{"compound": "UNSe", "space_group": "P4/nmm", "method": "DFT (r2SCAN)", "states at Fermi level with spin-orbit coupling [per eV per atom]": 0.77}
{"compound": "Ca2Ge3Ir4Ti", "space_group": "P-4m2, No. 115", "method": "DFT (r2SCAN)", "states at Fermi level with spin-orbit coupling [per eV per atom]": 0.46}
{"compound": "Al2Ir2MgNiZr3", "space_group": "Amm2, No. 38", "method": "DFT (r2SCAN)", "states at Fermi level with spin-orbit coupling [per eV per atom]": 0.58, "cohesive energy with spin-orbit coupling [eV/atom]": 5.55}
{"compound": "FeVW", "space_group": "P4/nmm, No. 129", "method": "DFT (r2SCAN)", "states at Fermi level with spin-orbit coupling [per eV per atom]": 0.45, "cohesive energy with spin-orbit coupling [eV/atom]": 5.66}
{"compound": "Au3CaCu", "space_group": "I4mm, No. 107", "method": "DFT (r2SCAN)", "states at Fermi level with spin-orbit coupling [per eV per atom]": 0.38}
{"compound": "ScTiIrGa", "space_group": "P4mm", "method": "DFT (r2SCAN)", "states at Fermi level with spin-orbit coupling [per eV per atom]": 0.74}
{"compound": "Ca2SnZn2", "space_group": "Cmmm, No. 65", "method": "DFT (r2SCAN)", "states at Fermi level with spin-orbit coupling [per eV per atom]": 0.38}
{"compound": "Sm2Te5", "space_group": "Cmcm, No. 63", "method": "r²SCAN+rVV10", "states at Fermi level with spin-orbit coupling [per eV per atom]": 0.17}
{"compound": "Bi4In2Sr3", "space_group": "Pnnm, No. 58", "method": "r²SCAN+rVV10", "states at Fermi level with spin-orbit coupling [per eV per atom]": 0.09}
{"compound": "Co2HfZr8", "space_group": "P-1, No. 2", "method": "DFT (r2SCAN)", "states at Fermi level with spin-orbit coupling [per eV per atom]": 0.93, "cohesive energy with spin-orbit coupling [eV/atom]": 5.48}
{"compound": "Nb2PtRh", "space_group": "P4/mmm, No. 123", "method": "DFT (r2SCAN)", "states at Fermi level with spin-orbit coupling [per eV per atom]": 0.71, "cohesive energy with spin-orbit coupling [eV/atom]": 6.39}
{"compound": "NiIr3", "space_group": "I4/mmm", "method": "DFT (r2SCAN)", "states at Fermi level with spin-orbit coupling [per eV per atom]": 1.03, "cohesive energy with spin-orbit coupling [eV/atom]": 5.93}
{"compound": "Hf2Ti3Cu2", "space_group": "R3m", "method": "DFT (r2SCAN)", "states at Fermi level with spin-orbit coupling [per eV per atom]": 0.63, "cohesive energy with spin-orbit coupling [eV/atom]": 4.86}
{"compound": "Ba10N9O21Ta10", "space_group": "Pmmm, No. 47", "method": "DFT (r2SCAN)", "states at Fermi level with spin-orbit coupling [per eV per atom]": 0.07}
{"compound": "CdO6PtRh2", "space_group": "Cmmm, No. 65", "method": "DFT (r2SCAN)", "states at Fermi level with spin-orbit coupling [per eV per atom]": 0.41}
{"compound": "IrLiSc2", "space_group": "Fm-3m, No. 225", "method": "DFT (r2SCAN)", "states at Fermi level with spin-orbit coupling [per eV per atom]": 0.56, "cohesive energy with spin-orbit coupling [eV/atom]": 4.69}
{"compound": "O9Sr2Ta5", "space_group": "P4/mmm, No. 123", "method": "DFT (r2SCAN)", "states at Fermi level with spin-orbit coupling [per eV per atom]": 0.13}
{"compound": "MnAuTe4", "space_group": "C2/m", "method": "r²SCAN+rVV10", "states at Fermi level with spin-orbit coupling [per eV per atom]": 0.38}
{"compound": "Ba2EuIrO6", "space_group": "C2/m", "method": "DFT (r2SCAN)", "states at Fermi level with spin-orbit coupling [per eV per atom]": 0.20}
{"compound": "Tl4SeS2", "space_group": "Cmcm", "method": "r²SCAN+rVV10", "states at Fermi level with spin-orbit coupling [per eV per atom]": 0.02}
{"compound": "AsBiIn2", "space_group": "I-42d, No. 122", "method": "r²SCAN+rVV10", "states at Fermi level with spin-orbit coupling [per eV per atom]": 0.004}
{"compound": "BiPd2Y", "space_group": "Pmmn, No. 59", "method": "DFT (r2SCAN)", "states at Fermi level with spin-orbit coupling [per eV per atom]": 0.17}
{"compound": "As4Co2Hf2Pd2Zr", "space_group": "Pm, No. 6", "method": "DFT (r2SCAN)", "states at Fermi level with spin-orbit coupling [per eV per atom]": 0.34}
{"compound": "Pd8SnSb2", "space_group": "C2/m", "method": "DFT (r2SCAN)", "states at Fermi level with spin-orbit coupling [per eV per atom]": 0.37}
{"compound": "AuCaGaLa", "space_group": "F-43m, No. 216", "method": "DFT (r2SCAN)", "states at Fermi level with spin-orbit coupling [per eV per atom]": 0.68}
{"compound": "Na3Pa2Te6Y", "space_group": "C2/m, No. 12", "method": "r²SCAN+rVV10", "states at Fermi level with spin-orbit coupling [per eV per atom]": 0.54}
{"compound": "Li2P2Pt", "space_group": "P4/mbm, No. 127", "method": "DFT (r2SCAN)", "states at Fermi level with spin-orbit coupling [per eV per atom]": 0.25, "cohesive energy with spin-orbit coupling [eV/atom]": 3.81}
{"compound": "Co4HfIn", "space_group": "F-43m, No. 216", "method": "DFT (r2SCAN)", "states at Fermi level with spin-orbit coupling [per eV per atom]": 1.34}
{"compound": "MnNiPdPt", "space_group": "Pmmm, No. 47", "method": "DFT (r2SCAN)", "states at Fermi level with spin-orbit coupling [per eV per atom]": 0.60}
{"compound": "Ir2La2P3Pt2", "space_group": "I-4m2, No. 119", "method": "DFT (r2SCAN)", "states at Fermi level with spin-orbit coupling [per eV per atom]": 0.42, "cohesive energy with spin-orbit coupling [eV/atom]": 5.78}
{"compound": "Co9Hf2Zr", "space_group": "R-3m, No. 166", "method": "DFT (r2SCAN)", "states at Fermi level with spin-orbit coupling [per eV per atom]": 1.03, "cohesive energy with spin-orbit coupling [eV/atom]": 5.14}
{"compound": "Ir2Zn5", "space_group": "C2/c, No. 15", "method": "DFT (r2SCAN)", "states at Fermi level with spin-orbit coupling [per eV per atom]": 0.21, "cohesive energy with spin-orbit coupling [eV/atom]": 3.10}